Relaxed structures from a DFT study of acetic acid adsorbed on AlN(10-10), with one NH2 on each top Al and one H on each top N

They can include metastable forms and reference structures, such as a clean host or a free molecule. Learned potentials proposed many of the starting structures, and made any amorphous part.

A slab (Al48C2H40N60O2), relaxed in r2SCAN+rVV10 with the first 72 atoms held:
152
Lattice="10.556 0 0 -4.6852 8.7729 0 0 0 35" pbc="T T F"
H 1.182 0.505 5
H 3.92 1.971 5
H 6.657 3.428 5
H -1.161 4.895 5
H 1.577 6.352 5
H 4.315 7.818 5
H 2.739 0.37 5.476
H 5.476 1.83 5.475
H 8.215 3.294 5.476
H 0.396 4.754 5.475
H 3.135 6.218 5.476
H 5.872 7.679 5.476
N 1.778 0.233 5.77
N 4.515 1.695 5.77
N 7.253 3.156 5.771
N -0.566 4.62 5.77
N 2.173 6.081 5.771
N 4.91 7.544 5.77
H 8.093 1.277 6.665
H 0.274 2.738 6.665
H 3.012 4.201 6.665
H 5.75 5.662 6.665
H -2.068 7.125 6.665
H 0.67 8.586 6.665
Al 1.391 0.721 7.49
Al 4.128 2.183 7.49
Al 6.866 3.645 7.49
Al -0.952 5.107 7.49
Al 1.786 6.569 7.49
Al 4.524 8.031 7.49
N 8.298 0.921 7.607
N 0.48 2.384 7.607
N 3.218 3.846 7.607
N 5.955 5.308 7.607
N -1.863 6.77 7.607
N 0.875 8.232 7.607
N 3.023 0.95 8.423
N 5.761 2.412 8.423
N -2.057 3.875 8.423
N 0.681 5.337 8.423
N 3.418 6.799 8.423
N -4.4 8.261 8.423
Al 6.633 0.752 8.457
Al 9.371 2.214 8.457
Al 1.553 3.676 8.457
Al 4.29 5.138 8.457
Al 7.028 6.6 8.457
Al -0.79 8.062 8.457
Al 0.003 0.001 10.213
N 6.924 0.212 10.232
Al 2.741 1.463 10.213
N -0.894 1.674 10.232
Al 5.479 2.925 10.213
N 1.843 3.136 10.232
Al -2.339 4.387 10.213
N 4.581 4.598 10.232
Al 0.398 5.849 10.213
N -3.237 6.06 10.232
Al 3.136 7.311 10.213
N -0.499 7.522 10.232
Al 5.278 0.001 11.131
N 1.648 0.213 11.116
Al 8.016 1.463 11.131
N 4.386 1.676 11.116
Al 0.198 2.925 11.131
N 7.124 3.138 11.116
Al 2.936 4.387 11.131
N -0.695 4.6 11.116
Al 5.673 5.849 11.131
N 2.043 6.062 11.116
Al -2.145 7.311 11.131
N 4.781 7.524 11.116
Al 1.369 0.731 12.909
N 8.295 0.943 12.922
Al 4.103 2.191 12.906
N 0.477 2.405 12.92
Al 6.846 3.655 12.903
N 3.212 3.867 12.919
Al -0.97 5.121 12.904
N 5.951 5.331 12.919
Al 1.765 6.58 12.906
N -1.864 6.796 12.919
Al 4.503 8.042 12.908
N 0.872 8.254 12.919
Al 6.648 0.726 13.818
N 3.01 0.944 13.811
Al -1.163 2.19 13.82
N 5.754 2.399 13.795
Al 1.567 3.654 13.825
N -2.058 3.863 13.794
Al 4.303 5.118 13.819
N 0.676 5.331 13.805
Al -3.514 6.587 13.816
N 3.409 6.793 13.808
Al -0.773 8.047 13.825
N 6.143 8.259 13.814
Al 10.544 0.007 15.604
N 6.941 0.207 15.617
Al 2.723 1.482 15.597
N -0.89 1.674 15.627
Al 5.45 2.944 15.565
N 1.831 3.137 15.616
Al -2.353 4.423 15.558
N 4.576 4.6 15.603
Al 0.39 5.88 15.579
N -3.226 6.073 15.596
Al 3.135 7.317 15.592
N -0.477 7.537 15.611
N 1.653 0.194 16.436
N 4.4 1.643 16.417
N 7.124 3.132 16.39
N -0.694 4.602 16.414
N 2.056 6.031 16.439
N 4.79 7.489 16.442
Al 8.005 1.484 16.471
Al 2.953 4.351 16.548
Al 5.702 5.817 16.529
Al -2.117 7.298 16.535
Al 0.197 2.933 16.551
Al 0.62 8.766 16.564
H 4.183 2.066 17.337
H 6.881 3.527 17.317
H 1.462 0.395 17.424
H -0.929 4.94 17.356
H 1.875 6.337 17.399
H 4.653 7.704 17.445
N 3.274 3.728 18.22
N 6.097 5.205 18.206
N -1.798 6.819 18.267
N 0.993 8.394 18.305
N 8.243 1.299 18.36
N 0.215 2.645 18.353
H 7.013 5.5 18.54
H 9.041 1.929 18.599
H -0.847 6.963 18.59
H 8.502 0.348 18.725
H 1.857 8.062 18.711
H 0.526 1.799 18.821
H 2.525 3.385 18.804
H 4.045 4.032 18.794
H 7.403 1.578 18.859
H 5.441 5.409 18.95
H -2.415 7.255 18.948
H 0.334 3.43 18.979
H 0.363 8.633 19.058
O -4.284 8.548 19.17
O 4.235 7.649 19.356
C 5.427 7.835 19.762
H 6.825 6.704 20.948
C 5.84 7.159 21.056
H 5.11 6.415 21.37
H 5.922 7.921 21.834

A slab (Al48C2H40N60O2), relaxed in r2SCAN+rVV10 with the first 72 atoms held:
152
Lattice="10.556 0 0 -4.6852 8.7729 0 0 0 35" pbc="T T F"
H 1.182 0.505 5
H 3.92 1.971 5
H 6.657 3.428 5
H -1.161 4.895 5
H 1.577 6.352 5
H 4.315 7.818 5
H 2.739 0.37 5.476
H 5.476 1.83 5.475
H 8.215 3.294 5.476
H 0.396 4.754 5.475
H 3.135 6.218 5.476
H 5.872 7.679 5.476
N 1.778 0.233 5.77
N 4.515 1.695 5.77
N 7.253 3.156 5.771
N -0.566 4.62 5.77
N 2.173 6.081 5.771
N 4.91 7.544 5.77
H 8.093 1.277 6.665
H 0.274 2.738 6.665
H 3.012 4.201 6.665
H 5.75 5.662 6.665
H -2.068 7.125 6.665
H 0.67 8.586 6.665
Al 1.391 0.721 7.49
Al 4.128 2.183 7.49
Al 6.866 3.645 7.49
Al -0.952 5.107 7.49
Al 1.786 6.569 7.49
Al 4.524 8.031 7.49
N 8.298 0.921 7.607
N 0.48 2.384 7.607
N 3.218 3.846 7.607
N 5.955 5.308 7.607
N -1.863 6.77 7.607
N 0.875 8.232 7.607
N 3.023 0.95 8.423
N 5.761 2.412 8.423
N -2.057 3.875 8.423
N 0.681 5.337 8.423
N 3.418 6.799 8.423
N -4.4 8.261 8.423
Al 6.633 0.752 8.457
Al 9.371 2.214 8.457
Al 1.553 3.676 8.457
Al 4.29 5.138 8.457
Al 7.028 6.6 8.457
Al -0.79 8.062 8.457
Al 0.003 0.001 10.213
N 6.924 0.212 10.232
Al 2.741 1.463 10.213
N -0.894 1.674 10.232
Al 5.479 2.925 10.213
N 1.843 3.136 10.232
Al -2.339 4.387 10.213
N 4.581 4.598 10.232
Al 0.398 5.849 10.213
N -3.237 6.06 10.232
Al 3.136 7.311 10.213
N -0.499 7.522 10.232
Al 5.278 0.001 11.131
N 1.648 0.213 11.116
Al 8.016 1.463 11.131
N 4.386 1.676 11.116
Al 0.198 2.925 11.131
N 7.124 3.138 11.116
Al 2.936 4.387 11.131
N -0.695 4.6 11.116
Al 5.673 5.849 11.131
N 2.043 6.062 11.116
Al -2.145 7.311 11.131
N 4.781 7.524 11.116
Al 1.372 0.73 12.905
N 8.291 0.941 12.917
Al 4.113 2.196 12.907
N 0.476 2.405 12.917
Al 6.845 3.656 12.91
N 3.216 3.869 12.918
Al -0.974 5.121 12.907
N 5.95 5.328 12.921
Al 1.766 6.582 12.908
N -1.868 6.793 12.922
Al 4.501 8.039 12.904
N 0.872 8.255 12.919
Al 6.646 0.731 13.825
N 3.02 0.944 13.801
Al 9.379 2.195 13.806
N 5.755 2.408 13.817
Al 1.57 3.661 13.808
N -2.064 3.871 13.81
Al 4.307 5.114 13.829
N 0.672 5.332 13.807
Al 7.043 6.572 13.827
N 3.413 6.791 13.807
Al -0.772 8.041 13.823
N 6.149 8.249 13.798
Al 10.534 0.015 15.564
N 6.923 0.21 15.61
Al 2.743 1.494 15.571
N 9.657 1.672 15.591
Al 5.47 2.948 15.603
N 1.847 3.143 15.595
Al -2.349 4.406 15.596
N 4.579 4.597 15.619
Al 0.383 5.872 15.589
N 7.318 6.055 15.621
Al 3.119 7.328 15.584
N -0.497 7.525 15.612
N 1.648 0.214 16.384
N 4.401 1.65 16.445
N 7.14 3.114 16.437
N -0.675 4.571 16.436
N 2.051 6.037 16.426
N 4.788 7.502 16.433
Al 8.026 1.433 16.536
Al 0.204 2.909 16.459
Al -2.139 7.303 16.528
Al 2.943 4.369 16.551
Al 5.685 5.824 16.573
Al 0.607 8.743 16.561
H 1.515 0.417 17.374
H 4.17 1.994 17.386
H 7.064 3.389 17.422
H -0.866 4.875 17.402
H 1.89 6.413 17.369
H 4.646 7.878 17.378
N 8.374 0.953 18.269
N 0.45 2.432 18.293
N 3.135 3.783 18.277
N 5.851 5.41 18.326
N -1.957 6.928 18.282
N 0.897 8.158 18.262
H 1.418 2.24 18.548
H 7.844 0.174 18.642
H -0.17 1.656 18.557
H 4.047 4.046 18.65
H 0.351 7.394 18.642
H -2.763 6.497 18.719
H 6.573 4.847 18.768
H 8.29 1.725 18.928
H 0.155 3.284 18.92
H -1.536 7.571 18.936
H 5.798 0.018 19.02
H 2.457 4.092 18.967
H 5.335 5.901 19.041
O 8.315 3.811 19.152
O -0.2 4.459 19.784
C -1.46 4.445 19.911
H 7.476 5.466 20.926
C -2.035 5.204 21.088
H -1.443 6.094 21.297
H -1.982 4.559 21.968

A slab (Al48C2H40N60O2), relaxed in r2SCAN+rVV10 with the first 72 atoms held:
152
Lattice="10.556 0 0 -4.6852 8.7729 0 0 0 35" pbc="T T F"
H 1.182 0.505 5
H 3.92 1.971 5
H 6.657 3.428 5
H -1.161 4.895 5
H 1.577 6.352 5
H 4.315 7.818 5
H 2.739 0.37 5.476
H 5.476 1.83 5.475
H 8.215 3.294 5.476
H 0.396 4.754 5.475
H 3.135 6.218 5.476
H 5.872 7.679 5.476
N 1.778 0.233 5.77
N 4.515 1.695 5.77
N 7.253 3.156 5.771
N -0.566 4.62 5.77
N 2.173 6.081 5.771
N 4.91 7.544 5.77
H 8.093 1.277 6.665
H 0.274 2.738 6.665
H 3.012 4.201 6.665
H 5.75 5.662 6.665
H -2.068 7.125 6.665
H 0.67 8.586 6.665
Al 1.391 0.721 7.49
Al 4.128 2.183 7.49
Al 6.866 3.645 7.49
Al -0.952 5.107 7.49
Al 1.786 6.569 7.49
Al 4.524 8.031 7.49
N 8.298 0.921 7.607
N 0.48 2.384 7.607
N 3.218 3.846 7.607
N 5.955 5.308 7.607
N -1.863 6.77 7.607
N 0.875 8.232 7.607
N 3.023 0.95 8.423
N 5.761 2.412 8.423
N -2.057 3.875 8.423
N 0.681 5.337 8.423
N 3.418 6.799 8.423
N -4.4 8.261 8.423
Al 6.633 0.752 8.457
Al 9.371 2.214 8.457
Al 1.553 3.676 8.457
Al 4.29 5.138 8.457
Al 7.028 6.6 8.457
Al -0.79 8.062 8.457
Al 0.003 0.001 10.213
N 6.924 0.212 10.232
Al 2.741 1.463 10.213
N -0.894 1.674 10.232
Al 5.479 2.925 10.213
N 1.843 3.136 10.232
Al -2.339 4.387 10.213
N 4.581 4.598 10.232
Al 0.398 5.849 10.213
N -3.237 6.06 10.232
Al 3.136 7.311 10.213
N -0.499 7.522 10.232
Al 5.278 0.001 11.131
N 1.648 0.213 11.116
Al 8.016 1.463 11.131
N 4.386 1.676 11.116
Al 0.198 2.925 11.131
N 7.124 3.138 11.116
Al 2.936 4.387 11.131
N -0.695 4.6 11.116
Al 5.673 5.849 11.131
N 2.043 6.062 11.116
Al -2.145 7.311 11.131
N 4.781 7.524 11.116
Al 1.369 0.734 12.907
N 8.293 0.943 12.919
Al 4.109 2.195 12.91
N 0.475 2.407 12.922
Al 6.842 3.653 12.907
N 3.215 3.868 12.921
Al -0.972 5.116 12.905
N 5.949 5.328 12.918
Al 1.769 6.58 12.904
N -1.867 6.792 12.917
Al 4.502 8.043 12.908
N 0.874 8.255 12.917
Al 6.649 0.733 13.825
N 3.015 0.946 13.81
Al 9.384 2.19 13.823
N 5.752 2.406 13.817
Al 1.574 3.651 13.827
N 8.489 3.865 13.801
Al 4.307 5.114 13.829
N 0.678 5.327 13.798
Al 7.037 6.581 13.808
N 3.412 6.79 13.807
Al -0.773 8.048 13.806
N -4.407 8.257 13.807
Al -0.01 0.024 15.588
N 6.929 0.213 15.61
Al 2.728 1.48 15.596
N -0.895 1.675 15.612
Al 5.462 2.943 15.603
N 1.851 3.135 15.621
Al 8.186 4.402 15.571
N 4.586 4.601 15.619
Al 0.397 5.876 15.564
N 7.314 6.062 15.595
Al 3.129 7.333 15.585
N -0.492 7.527 15.591
N 1.659 0.18 16.435
N 4.395 1.647 16.437
N 7.135 3.11 16.445
N -0.696 4.599 16.384
N 2.055 6.042 16.434
N 4.796 7.503 16.426
Al 0.202 2.916 16.528
Al -2.134 7.298 16.459
Al 0.613 8.75 16.536
Al 8.035 1.435 16.561
Al 2.952 4.364 16.573
Al 5.685 5.834 16.551
H 1.513 0.507 17.402
H 4.208 1.864 17.421
H 6.978 3.493 17.387
H -0.792 4.822 17.374
H 1.823 6.369 17.378
H 4.573 7.846 17.369
N 8.36 0.868 18.262
N 0.413 2.557 18.282
N 3.203 3.994 18.326
N 6.065 5.349 18.277
N -1.874 6.829 18.293
N 0.818 8.194 18.269
H -2.254 5.917 18.548
H 9.299 0.896 18.642
H 5.341 4.737 18.65
H -0.885 6.912 18.557
H 1.761 8.199 18.642
H 1.218 2.988 18.719
H 3.268 3.08 18.768
H -0.356 2.563 18.936
H -2.42 7.548 18.919
H 0.224 8.693 18.929
H 7.713 1.04 19.02
H 3.085 4.696 19.041
H 6.185 6.085 18.967
O 3.159 1.057 19.149
O -3.202 8.496 19.779
C 2.198 0.762 19.909
H 2.232 2.68 20.913
C 1.892 1.66 21.088
H 0.828 1.644 21.32
H 2.427 1.273 21.959

A slab (Al48C2H40N60O2), relaxed in r2SCAN+rVV10 with the first 72 atoms held:
152
Lattice="10.556 0 0 -4.6852 8.7729 0 0 0 35" pbc="T T F"
H 1.182 0.505 5
H 3.92 1.971 5
H 6.657 3.428 5
H -1.161 4.895 5
H 1.577 6.352 5
H 4.315 7.818 5
H 2.739 0.37 5.476
H 5.476 1.83 5.475
H 8.215 3.294 5.476
H 0.396 4.754 5.475
H 3.135 6.218 5.476
H 5.872 7.679 5.476
N 1.778 0.233 5.77
N 4.515 1.695 5.77
N 7.253 3.156 5.771
N -0.566 4.62 5.77
N 2.173 6.081 5.771
N 4.91 7.544 5.77
H 8.093 1.277 6.665
H 0.274 2.738 6.665
H 3.012 4.201 6.665
H 5.75 5.662 6.665
H -2.068 7.125 6.665
H 0.67 8.586 6.665
Al 1.391 0.721 7.49
Al 4.128 2.183 7.49
Al 6.866 3.645 7.49
Al -0.952 5.107 7.49
Al 1.786 6.569 7.49
Al 4.524 8.031 7.49
N 8.298 0.921 7.607
N 0.48 2.384 7.607
N 3.218 3.846 7.607
N 5.955 5.308 7.607
N -1.863 6.77 7.607
N 0.875 8.232 7.607
N 3.023 0.95 8.423
N 5.761 2.412 8.423
N -2.057 3.875 8.423
N 0.681 5.337 8.423
N 3.418 6.799 8.423
N -4.4 8.261 8.423
Al 6.633 0.752 8.457
Al 9.371 2.214 8.457
Al 1.553 3.676 8.457
Al 4.29 5.138 8.457
Al 7.028 6.6 8.457
Al -0.79 8.062 8.457
Al 0.003 0.001 10.213
N 6.924 0.212 10.232
Al 2.741 1.463 10.213
N -0.894 1.674 10.232
Al 5.479 2.925 10.213
N 1.843 3.136 10.232
Al -2.339 4.387 10.213
N 4.581 4.598 10.232
Al 0.398 5.849 10.213
N -3.237 6.06 10.232
Al 3.136 7.311 10.213
N -0.499 7.522 10.232
Al 5.278 0.001 11.131
N 1.648 0.213 11.116
Al 8.016 1.463 11.131
N 4.386 1.676 11.116
Al 0.198 2.925 11.131
N 7.124 3.138 11.116
Al 2.936 4.387 11.131
N -0.695 4.6 11.116
Al 5.673 5.849 11.131
N 2.043 6.062 11.116
Al -2.145 7.311 11.131
N 4.781 7.524 11.116
Al 1.37 0.731 12.908
N 8.295 0.943 12.919
Al 4.107 2.193 12.91
N 0.477 2.405 12.922
Al 6.841 3.653 12.906
N 3.215 3.868 12.92
Al -0.972 5.117 12.904
N 5.949 5.329 12.919
Al 1.768 6.583 12.904
N -1.867 6.793 12.919
Al 4.503 8.042 12.906
N 0.873 8.258 12.919
Al 6.65 0.737 13.825
N 3.01 0.949 13.814
Al 9.386 2.188 13.818
N 5.748 2.406 13.811
Al 1.575 3.652 13.82
N 8.492 3.861 13.795
Al 4.305 5.117 13.825
N 0.68 5.325 13.794
Al -3.515 6.58 13.819
N 3.414 6.793 13.805
Al -0.776 8.05 13.816
N -4.409 8.255 13.809
Al 0.002 0.007 15.592
N 6.946 0.226 15.611
Al 2.726 1.47 15.604
N -0.877 1.669 15.618
Al 5.461 2.945 15.597
N 1.847 3.137 15.627
Al 8.188 4.406 15.565
N 4.569 4.6 15.616
Al 0.384 5.885 15.558
N 7.314 6.063 15.603
Al 3.128 7.343 15.579
N -0.489 7.536 15.595
N 1.657 0.178 16.442
N 4.391 1.657 16.436
N 7.138 3.105 16.417
N -0.694 4.595 16.39
N 2.044 6.064 16.414
N 4.794 7.493 16.439
Al 0.187 2.946 16.471
Al 5.691 5.813 16.548
Al -2.116 7.28 16.529
Al 0.621 8.76 16.534
Al 8.043 1.455 16.564
Al 2.935 4.396 16.551
H 6.922 3.528 17.337
H -0.936 4.989 17.317
H 1.52 0.395 17.445
H 4.2 1.858 17.424
H 1.809 6.403 17.356
H 4.612 7.8 17.399
N 6.013 5.191 18.22
N -1.722 6.668 18.207
N 8.417 1.082 18.305
N 0.94 8.283 18.267
N 0.424 2.763 18.361
N 2.953 4.108 18.353
H -0.806 6.964 18.541
H 1.223 3.392 18.599
H 1.891 8.425 18.59
H 9.282 0.753 18.71
H 0.683 1.811 18.727
H 3.264 3.263 18.821
H 5.266 4.848 18.806
H 6.786 5.493 18.792
H -0.416 3.043 18.859
H -2.377 6.876 18.95
H 0.322 8.718 18.947
H 3.074 4.894 18.979
H 7.788 1.32 19.058
O 3.136 1.239 19.169
O 1.099 0.34 19.359
C 2.292 0.525 19.762
H -0.972 8.215 20.969
C -1.98 8.621 21.056
H -2.683 7.84 21.342
H 2.727 0.602 21.847

A slab (Al48C2H40N60O2), relaxed in r2SCAN+rVV10 with the first 72 atoms held:
152
Lattice="10.556 0 0 -4.6852 8.7729 0 0 0 35" pbc="T T F"
H 1.182 0.505 5
H 3.92 1.971 5
H 6.657 3.428 5
H -1.161 4.895 5
H 1.577 6.352 5
H 4.315 7.818 5
H 2.739 0.37 5.476
H 5.476 1.83 5.475
H 8.215 3.294 5.476
H 0.396 4.754 5.475
H 3.135 6.218 5.476
H 5.872 7.679 5.476
N 1.778 0.233 5.77
N 4.515 1.695 5.77
N 7.253 3.156 5.771
N -0.566 4.62 5.77
N 2.173 6.081 5.771
N 4.91 7.544 5.77
H 8.093 1.277 6.665
H 0.274 2.738 6.665
H 3.012 4.201 6.665
H 5.75 5.662 6.665
H -2.068 7.125 6.665
H 0.67 8.586 6.665
Al 1.391 0.721 7.49
Al 4.128 2.183 7.49
Al 6.866 3.645 7.49
Al -0.952 5.107 7.49
Al 1.786 6.569 7.49
Al 4.524 8.031 7.49
N 8.298 0.921 7.607
N 0.48 2.384 7.607
N 3.218 3.846 7.607
N 5.955 5.308 7.607
N -1.863 6.77 7.607
N 0.875 8.232 7.607
N 3.023 0.95 8.423
N 5.761 2.412 8.423
N -2.057 3.875 8.423
N 0.681 5.337 8.423
N 3.418 6.799 8.423
N -4.4 8.261 8.423
Al 6.633 0.752 8.457
Al 9.371 2.214 8.457
Al 1.553 3.676 8.457
Al 4.29 5.138 8.457
Al 7.028 6.6 8.457
Al -0.79 8.062 8.457
Al 0.003 0.001 10.213
N 6.924 0.212 10.232
Al 2.741 1.463 10.213
N -0.894 1.674 10.232
Al 5.479 2.925 10.213
N 1.843 3.136 10.232
Al -2.339 4.387 10.213
N 4.581 4.598 10.232
Al 0.398 5.849 10.213
N -3.237 6.06 10.232
Al 3.136 7.311 10.213
N -0.499 7.522 10.232
Al 5.278 0.001 11.131
N 1.648 0.213 11.116
Al 8.016 1.463 11.131
N 4.386 1.676 11.116
Al 0.198 2.925 11.131
N 7.124 3.138 11.116
Al 2.936 4.387 11.131
N -0.695 4.6 11.116
Al 5.673 5.849 11.131
N 2.043 6.062 11.116
Al -2.145 7.311 11.131
N 4.781 7.524 11.116
Al 1.371 0.73 12.905
N 8.29 0.943 12.92
Al 4.111 2.197 12.903
N 0.477 2.406 12.919
Al 6.845 3.655 12.906
N 3.217 3.872 12.919
Al -0.972 5.119 12.906
N 5.951 5.328 12.919
Al 1.765 6.58 12.91
N -1.867 6.792 12.922
Al 4.497 8.041 12.905
N 0.874 8.254 12.921
Al 6.648 0.729 13.829
N 3.025 0.941 13.792
Al -1.173 2.195 13.817
N 5.756 2.406 13.809
Al 1.568 3.662 13.817
N -2.066 3.869 13.803
Al 4.307 5.122 13.827
N 0.669 5.334 13.811
Al 7.041 6.575 13.816
N 3.408 6.794 13.817
Al -0.767 8.039 13.82
N 6.145 8.247 13.794
Al 10.533 0.022 15.565
N 6.914 0.212 15.625
Al 2.729 1.496 15.559
N 9.65 1.674 15.601
Al 5.466 2.956 15.582
N 1.855 3.149 15.596
Al -2.339 4.398 15.583
N 4.598 4.614 15.615
Al 0.383 5.852 15.601
N -3.225 6.055 15.615
Al 3.118 7.332 15.6
N -0.495 7.518 15.624
N 1.655 0.198 16.37
N 4.391 1.671 16.426
N 7.134 3.123 16.427
N -0.682 4.556 16.431
N 2.046 6.043 16.434
N 4.79 7.504 16.439
Al 8.024 1.444 16.544
Al 0.227 2.882 16.529
Al 2.96 4.373 16.538
Al -2.158 7.332 16.465
Al 5.699 5.84 16.567
Al 0.591 8.768 16.56
H 1.418 0.654 17.281
H 4.148 2.009 17.367
H 6.956 3.424 17.389
H -0.837 4.773 17.43
H 1.861 6.252 17.42
H 4.635 7.903 17.375
N 0.651 2.187 18.157
N 8.282 0.94 18.277
N 3.249 3.914 18.277
N 6.058 5.474 18.309
N 0.617 8.403 18.349
N -1.953 7.125 18.358
H 4.191 4.051 18.626
H -1.155 7.739 18.619
H 7.566 0.343 18.674
H 1.435 2.582 18.663
H 6.911 5.121 18.723
H -1.727 6.162 18.711
H -0.043 1.845 18.805
H -2.803 7.411 18.836
H 0.841 7.515 18.788
H 2.607 4.329 18.948
H 5.469 0.374 19.013
H 8.49 1.652 18.968
H 5.416 5.7 19.055
O 0.652 5.477 19.166
O -1.41 4.629 19.295
C -0.214 4.752 19.714
H 1.209 3.706 20.958
C 0.161 4.003 20.977
H -0.48 3.136 21.128
H 0.024 4.676 21.827

A slab (Al48C2H40N60O2), relaxed in r2SCAN+rVV10 with the first 72 atoms held:
152
Lattice="10.556 0 0 -4.6852 8.7729 0 0 0 35" pbc="T T F"
H 1.182 0.505 5
H 3.92 1.971 5
H 6.657 3.428 5
H -1.161 4.895 5
H 1.577 6.352 5
H 4.315 7.818 5
H 2.739 0.37 5.476
H 5.476 1.83 5.475
H 8.215 3.294 5.476
H 0.396 4.754 5.475
H 3.135 6.218 5.476
H 5.872 7.679 5.476
N 1.778 0.233 5.77
N 4.515 1.695 5.77
N 7.253 3.156 5.771
N -0.566 4.62 5.77
N 2.173 6.081 5.771
N 4.91 7.544 5.77
H 8.093 1.277 6.665
H 0.274 2.738 6.665
H 3.012 4.201 6.665
H 5.75 5.662 6.665
H -2.068 7.125 6.665
H 0.67 8.586 6.665
Al 1.391 0.721 7.49
Al 4.128 2.183 7.49
Al 6.866 3.645 7.49
Al -0.952 5.107 7.49
Al 1.786 6.569 7.49
Al 4.524 8.031 7.49
N 8.298 0.921 7.607
N 0.48 2.384 7.607
N 3.218 3.846 7.607
N 5.955 5.308 7.607
N -1.863 6.77 7.607
N 0.875 8.232 7.607
N 3.023 0.95 8.423
N 5.761 2.412 8.423
N -2.057 3.875 8.423
N 0.681 5.337 8.423
N 3.418 6.799 8.423
N -4.4 8.261 8.423
Al 6.633 0.752 8.457
Al 9.371 2.214 8.457
Al 1.553 3.676 8.457
Al 4.29 5.138 8.457
Al 7.028 6.6 8.457
Al -0.79 8.062 8.457
Al 0.003 0.001 10.213
N 6.924 0.212 10.232
Al 2.741 1.463 10.213
N -0.894 1.674 10.232
Al 5.479 2.925 10.213
N 1.843 3.136 10.232
Al -2.339 4.387 10.213
N 4.581 4.598 10.232
Al 0.398 5.849 10.213
N -3.237 6.06 10.232
Al 3.136 7.311 10.213
N -0.499 7.522 10.232
Al 5.278 0.001 11.131
N 1.648 0.213 11.116
Al 8.016 1.463 11.131
N 4.386 1.676 11.116
Al 0.198 2.925 11.131
N 7.124 3.138 11.116
Al 2.936 4.387 11.131
N -0.695 4.6 11.116
Al 5.673 5.849 11.131
N 2.043 6.062 11.116
Al -2.145 7.311 11.131
N 4.781 7.524 11.116
Al 1.369 0.733 12.904
N 8.295 0.943 12.922
Al 4.107 2.193 12.906
N 0.476 2.407 12.92
Al 6.845 3.656 12.905
N 3.214 3.868 12.919
Al -0.973 5.118 12.907
N 5.951 5.331 12.918
Al 1.764 6.581 12.906
N -1.865 6.793 12.918
Al 4.502 8.042 12.906
N 0.872 8.256 12.922
Al 6.651 0.73 13.827
N 3.013 0.942 13.804
Al -1.169 2.194 13.823
N 5.755 2.403 13.804
Al 1.569 3.658 13.821
N 8.491 3.865 13.804
Al 4.306 5.118 13.821
N 0.673 5.331 13.807
Al -3.51 6.581 13.818
N 3.409 6.793 13.807
Al -0.775 8.042 13.823
N -4.407 8.256 13.804
Al -0.012 0.025 15.577
N 6.933 0.215 15.624
Al 2.723 1.485 15.578
N -0.889 1.683 15.618
Al 5.459 2.946 15.577
N 1.848 3.143 15.608
Al 8.201 4.407 15.577
N 4.586 4.604 15.606
Al 0.383 5.873 15.584
N -3.226 6.065 15.601
Al 3.118 7.325 15.585
N -0.494 7.531 15.611
N 1.651 0.192 16.433
N 4.386 1.657 16.416
N 7.126 3.116 16.433
N -0.693 4.58 16.426
N 2.047 6.038 16.439
N 4.792 7.498 16.413
Al 8.032 1.45 16.544
Al 0.22 2.926 16.541
Al 5.7 5.83 16.531
Al -2.126 7.292 16.545
Al 0.602 8.769 16.547
Al 2.957 4.369 16.552
H 1.453 0.517 17.386
H 4.182 2.024 17.357
H 6.907 3.467 17.374
H -0.906 4.952 17.362
H 1.855 6.384 17.387
H 4.637 7.788 17.379
N 8.421 1.018 18.312
N 0.554 2.471 18.283
N 3.352 3.837 18.253
N 6.043 5.361 18.26
N -1.742 6.778 18.255
N 0.91 8.31 18.282
H 9.364 1.339 18.548
H 1.529 2.458 18.566
H 4.291 4.072 18.565
H 7.006 5.425 18.569
H -0.794 6.967 18.568
H 1.833 8.446 18.666
H 7.803 1.403 19.022
H 0.042 2.909 19.039
H 2.723 4.05 19.016
H 5.463 5.773 18.983
H -2.365 6.984 19.024
H 0.272 8.614 19.007
H 3.828 8.377 19.058
O 3.873 7.441 19.526
C 3.148 7.498 20.646
H 2.184 5.645 20.945
O 2.595 8.508 21.026
H 3.931 5.559 21.184
C 3.05 6.176 21.351
H 2.88 6.334 22.413
